Calculated properties

RbI2 (#12) (on the lattice of CsI2) was studied in PBEsol (remark: without LO-TO splitting), where its top optical phonon equals 165 cm⁻¹.
Within vdW-DF-C09, Pb2GeSn (#166) is found to have a calculated band gap of 0.00 eV.
Ge3Sn6C (#160) (at 6 GPa) was studied in r2SCAN (remark: without LO-TO splitting), where its top optical phonon equals 568 cm⁻¹.
wurtzite GaN (#186) was studied in WC, where its calculated smallest direct gap equals 1.949 eV. Experimentally, GaN (P63mc) has a band gap of 3.44 eV (wurtzite, 300 K).
Within r2SCAN, Li2AgBiBr6 (#146) is found to have a lowest optical phonon at the zone centre (negative if imaginary) of 39.85 cm⁻¹, a mean electronic relative permittivity of 4.408, a long-wavelength refractive index (mean over directions) of 2.099 and a birefringence (extraordinary less ordinary index) of -0.002.
SrMgAg5 (#119) was studied in r2SCAN, where its resistivity at 300 K equals 10.2 μΩ cm.
Within PET-MAD-S 1.6 (machine-learned potential), W2Mo2Si7Ge (I4mm) is found to have a lowest optical phonon at the zone centre (negative if imaginary) of 149.0 cm⁻¹.
BeCdHgS3 (#8) was studied in PBEsol, where its calculated band gap equals 0.81 eV.